Calculated properties

compound	system	method	remark	result
the gas-phase dissociative electron attachment e⁻ + Ge(CH2SiMe3)Cl3 → Ge(CH2SiMe3)Cl2 + Cl⁻	-	r²SCAN-D4//ωB97X-D3(BJ)	not checked against measurements	0 K thermochemical limit for the reaction 0.33 eV
acetylacetonate adsorbed on Ni(111)	1.32 nm² cell, acac: acetylacetonate	rev-vdW-DF2	not checked against measurements	integral formation energy per adsorbate at 0.8 nm⁻² coverage, vs. CH4(g), H2O(g) and H2(g) 4.17 eV; integral formation energy per adsorbate at 1.5 nm⁻² coverage, vs. CH4(g), H2O(g) and H2(g) 4.22 eV; integral formation energy per adsorbate at 2.3 nm⁻² coverage, vs. CH4(g), H2O(g) and H2(g) 4.33 eV; integral formation energy per adsorbate at 3.0 nm⁻² coverage, vs. CH4(g), H2O(g) and H2(g) 4.58 eV; integral formation energy per adsorbate at 3.8 nm⁻² coverage, vs. CH4(g), H2O(g) and H2(g) 4.87 eV; integral formation energy per adsorbate at 4.5 nm⁻² coverage, vs. CH4(g), H2O(g) and H2(g) 5.14 eV
oxygen vacancy in amorphous InGaZnO4 (cooling rate 270 K/ps)	168-atom supercell, sample 2	HSE06 + transition-state theory with r²SCAN prefactors	a learned potential made the glass; not checked against measurements; corrected for the glass's own relaxation	log10 diffusion coefficient (cm²/s) of the defect with charge +2 at T = 100 °C -20.6; log10 diffusion coefficient (cm²/s) of the defect with charge +2 at T = 200 °C -15.9; log10 diffusion coefficient (cm²/s) of the defect with charge +2 at T = 300 °C -13.0; log10 diffusion coefficient (cm²/s) of the defect with charge +2 at T = 400 °C -11.1
single Pb atom on freestanding monolayer 1H-MoSe2 with one Mo and its six coordinating Se atoms removed	at its landing site	r²SCAN+rVV10	-	atoms-in-molecules (AIM) charge on Pb -0.19 e; Pb magnetic moment (Hirshfeld) 0.02 μB; total spin moment M_tot 2 μB; shortest lead–molybdenum distance 3.08 Å
gas-phase ion-pair formation e⁻ + BMeBr2 → BMeBr⁺ + Br⁻ + e⁻	-	PBE0-D3(BJ)//ωB97X-D3(BJ)	not checked against measurements	0 K thermochemical limit for the reaction 7.78 eV
boron-doped wurtzite GaN (16.7% of cation sites)	film orientation (0001), -2% biaxial strain, Ga40B8N48 simulation cell, one quasi-random structure	r²SCAN+rVV10	-	average Bader charge per Ga atom 1.67 e; average Bader charge per B atom 2.24 e; average Bader charge per N atom -1.76 e
near-interface Al_In in an a-Al2O3/a-In3GaZn2O8 stack	at a depth of 2.3 Å in amorphous In3GaZn2O8 from interface 1	DFT-HSE06	one site in one model; a metastable level; this method missed its lab check	defect level (+2/+1) above EV of a-In3GaZn2O8 1.16 eV
amorphous GaZnO_x (Ga/Zn = 5/1)	Ga atom (bonded to 4 O; 3.29 Å from the defect) at an O vacancy holding two H (charge 0; as two H on metals; the missing O was bonded to 3 Ga; nearest metals Ga at 1.6 Å, Ga at 2.0 Å, Ga at 2.1 Å, Ga at 3.5 Å and Ga at 3.5 Å)	DFT-r2SCAN	not checked against measurements; a learned potential made the glass; with the core hole its sign may differ	initial-state ΔBE(Ga 1s) vs. the Ga mean in the defect-free film 0.06 eV; initial-state contribution to the Ga 1s binding energy shift, referenced to the same atom with no defect present -0.24 eV
Ru(0001) with a terrace Cl coverage of 4.0 nm⁻²	etch step *RuOCl2 + *Cl → RuOCl3(g) (the Ru is an adatom, and takes Cl from the terrace), cell area 1.01 nm²	transition-state theory on RPBE//r²SCAN+rVV10	not checked against measurements; the products lie above the transition state; the saddle may be that of another motion	log10 of the rate constant of the barrier-crossing step at 25 °C, with k in s⁻¹ 0.5; log10 of the rate constant of the barrier-crossing step at 250 °C, with k in s⁻¹ 5.7; log10 of the rate constant of the barrier-crossing step at 600 °C, with k in s⁻¹ 8.4
loss of one H atom from adsorbed SiH2OH to the Mo(110) surface, leaving SiHOH* and H*	-	rev-vdW-DF2	not checked against measurements	ΔE_rxn (species adsorbed separately) -0.43 eV
dissociative electron attachment to gas-phase NbF5(PH3) yielding F⁻ and NbF4(PH3)	-	ωB97M-V//ωB97X-D3(BJ)	not checked against measurements	0 K thermochemical limit for the reaction 1.90 eV
HfO2 in the tetragonal P42/nmc phase with 6.25% silicon substitution on the cation sublattice	lattice-matched to the polar phase's (001) plane under +3% biaxial strain, own minimum-energy orientation, cation disorder from a single Hf30Si2O64 SQS	DFT (LDA)	the same calculation in r2SCAN+rVV10 missed its lab check; the tetragonal cell is distorted, and is tetragonal only on average	mean static k value at fixed strain 19.6; static permittivity normal to the film at fixed strain, with its fourfold axis in the film's plane 21.1; smallest eigenvalue of the static εr tensor at zero strain change 17.3; intermediate principal static dielectric constant (strain-clamped) 20.3; highest principal static relative permittivity at constant strain 21.2
dissociative (e,2e) reaction of gas-phase In(SiCl3)Cl2 leading to neutral In(SiCl3)Cl and the Cl⁺ ion	-	r²SCAN-D4//ωB97X-D3(BJ)	not checked against measurements	0 K thermochemical limit for the reaction 16.77 eV
freestanding HfO2 membrane with (011) faces and 8 cation layers, derived from the monoclinic P21/c polymorph	each surface carrying 1 added H2O per 37 Å²	one-shot HSE06 on r²SCAN+rVV10 orbitals and geometries	not checked against measurements; sensitive to the arrangement of H; the k-mesh can miss a band edge	IP (average of both sides) 6.98 eV; electron affinity χ (two-surface average) 1.07 eV; calculated energy gap (counting any surface states) 5.91 eV
Si0.5Ge0.5(100)-(2×1), with one H on each dimer atom	etch step (*Si)2(*SiH)GeH + HCl(g) → (*Si)(*SiH)GeHCl + *SiH (HCl breaking the Ge-Si back bond), site with one Ge atom initially bonded to one H (1.54 Å) and three Si (2.40, 2.41, 2.44 Å), 1.22 nm² surface cell	rev-vdW-DF2//r²SCAN+rVV10	not checked against measurements; one random arrangement of the alloy	reactant adsorption energy before reaction (negative means binding) -0.18 eV; ΔE (separated reactants → product, best site) 0.04 eV
missing O atom with H added, near the boundary of amorphous HfO2 on amorphous In2O3	at a depth of 1.3 Å in amorphous In2O3 from interface 1	DFT-HSE06	one site in one model; a nearby site is lower; a lower state of another sort isn't counted; a lower structure may be missing; the passivant doesn't stay bonded at the defect; its depth differs with its charge; not checked against measurements	H dissociation energy to interstitial H 4.9 Å into a-In2O3, EF at the VBM of a-In2O3 -0.52 eV; hydrogen binding energy with respect to interstitial H 4.9 Å into amorphous In2O3 (positive = bound), Fermi level in the middle of the amorphous In2O3 band gap -0.52 eV; EB, positive when bound, relative to interstitial H 4.9 Å deep in amorphous In2O3, EF = E_CBM of amorphous In2O3 -0.52 eV